Calculated properties

r²SCAN run on rhombohedral SrMg2Cu2Ge2 [R-3m] finished: volume = 20 Å³/atom
r²SCAN run on hexagonal EuBe3O4 [P-62c] finished: site moments (Eu) = 6.77 μB
r²SCAN run on monoclinic Sc12C5O [C2/m] finished: states at the Fermi level per eV per atom of its element (Sc 3d) = 0.60, states at the Fermi level per eV per atom of its element (C 2p) = 0.045, states at the Fermi level per eV per atom of its element (O 2p) = 0.022
r2SCAN+rVV10 run on rhombohedral Ca3Bi2Te6 [R-3m] finished: hole mass (in the ab plane) = 0.54 m_e, hole mass (along c) = 10 m_e
r²SCAN run on CuAsO4 [I-4] finished: nearest neighbours (As–O) = 1.70 Å, nearest neighbours (Cu–O) = 1.83 Å
r²SCAN run on trigonal PdF3 [P321] finished: calculated band gap = 0.0 eV
r2SCAN+rVV10 run on CuTe2Se2 [C2/c] finished: plasma frequency = 3.29 eV, rms Fermi velocity = 5.36 ×10⁵ m/s, resistivity times mean free path = 26.9 ×10⁻¹⁶ Ω m², lowest plasma frequency = 2.00 eV, highest plasma frequency = 4.76 eV, resistivity times mean free path along best axis = 15.2 ×10⁻¹⁶ Ω m²
r²SCAN run on tetragonal LiRhP [P4/nmm] finished: unscreened plasma energy of free electrons = 4.06 eV, least unscreened plasma energy over polarisations = 2.13 eV, lowest plasmon = 18.94 eV, sunlight absorbed by an opaque piece = 56 %, daylight through a 10 nm film = 40 %, width of hyperbolic range = 0.00 eV